Calculated properties

r2SCAN+rVV10 run on H2O on hydroxylated hexagonal La2O3(0001) at 10.0 OH nm⁻², adsorbed without dissociation, 0.83/nm² (remark: not checked against measurements; one of several forms of this termination; the surface is metastable, as it has a lower form) finished: energy of adsorption, negative when adsorption is favorable = -0.96 eV